Computed values

orthorhombic YNiGa4 in Cmcm, #63 by DFT-r2SCAN -> resistivity at 300 K of a square wire 8 nm wide in r2SCAN 31.1 μΩ cm
hexagonal BaTl2 in P6_3/mmc, #194 by DFT-r2SCAN -> resistivity at 300 K of a square wire 8 nm wide in r2SCAN 130.0 μΩ cm
tetragonal LiMgInSn in P4mm, #99 by DFT-r2SCAN -> resistivity at 300 K of a square wire 8 nm wide in r2SCAN 11.3 μΩ cm
hexagonal LiHg3 in P6_3/mmc, #194 by DFT-r2SCAN -> resistivity at 300 K of a square wire 8 nm wide in r2SCAN 34.1 μΩ cm
tetragonal LiPd2In in I4/mmm, #139 by DFT-r2SCAN -> resistivity at 300 K of a square wire 8 nm wide in r2SCAN 10.9 μΩ cm
Sr2Pt2Cd in Immm by DFT-r2SCAN -> resistivity at 300 K of a square wire 8 nm wide in r2SCAN 24.6 μΩ cm
tetragonal Zr3In in I4/mmm, #139 by DFT-r2SCAN -> resistivity at 300 K of a square wire 8 nm wide in r2SCAN 44.8 μΩ cm
monoclinic LiSn in P2/m, #10 by DFT-r2SCAN -> resistivity at 300 K of a square wire 8 nm wide in r2SCAN 17.2 μΩ cm
cubic MgZnSi in F-43m, #216 by DFT-r2SCAN -> resistivity at 300 K of a square wire 8 nm wide in r2SCAN 162.9 μΩ cm
CsPdPb in P21/m by DFT-r2SCAN -> resistivity at 300 K of a square wire 8 nm wide in r2SCAN 51.7 μΩ cm
PtTeSe in P-3m1 by DFT-r2SCAN -> resistivity at 300 K of a square wire 8 nm wide in r2SCAN 166.7 μΩ cm
tetragonal Cs2Cd2SnSb in P4mm, #99 by DFT-r2SCAN -> resistivity at 300 K of a square wire 8 nm wide in r2SCAN 49.2 μΩ cm
RbIrP in P4/nmm by DFT-r2SCAN -> resistivity at 300 K of a square wire 8 nm wide in r2SCAN 37.3 μΩ cm
trigonal RbZr3C2O2 in P3m1, #156 by DFT-r2SCAN -> resistivity at 300 K of a square wire 8 nm wide in r2SCAN 27.9 μΩ cm
tetragonal Ni2BeZn2 in I4/mmm, #139 by DFT-r2SCAN -> resistivity at 300 K of a square wire 8 nm wide in r2SCAN 15.6 μΩ cm
hexagonal PrPd2Al3 in P6/mmm, #191 by DFT-r2SCAN -> resistivity at 300 K of a square wire 8 nm wide in r2SCAN 26.4 μΩ cm
Li2Be3Si in R-3m by DFT-r2SCAN -> resistivity at 300 K of a square wire 8 nm wide in r2SCAN 25.2 μΩ cm
L12 TiZn3 in Pm-3m, #221 by DFT-r2SCAN -> resistivity at 300 K of a square wire 8 nm wide in r2SCAN 28.5 μΩ cm
CaPdSn2 in Cmcm by DFT-r2SCAN -> resistivity at 300 K of a square wire 8 nm wide in r2SCAN 29.7 μΩ cm
cubic MgPd2Cu in Fm-3m, #225 by DFT-r2SCAN -> resistivity at 300 K of a square wire 8 nm wide in r2SCAN 32.3 μΩ cm
NbSiB in Cmcm by DFT-r2SCAN -> resistivity at 300 K of a square wire 8 nm wide in r2SCAN 25.0 μΩ cm
tetragonal TiZnAl2 in P4/mmm, #123 by DFT-r2SCAN -> resistivity at 300 K of a square wire 8 nm wide in r2SCAN 22.6 μΩ cm, thermal conductivity of the electrons at 300 K 109 W/(m K)
tetragonal MgPt5Si in P4/mmm, #123 by DFT-r2SCAN -> resistivity at 300 K of a square wire 8 nm wide in r2SCAN 21.5 μΩ cm
Heusler LuPd2Pb in Fm-3m by DFT-r2SCAN -> resistivity at 300 K of a square wire 8 nm wide in r2SCAN 65.5 μΩ cm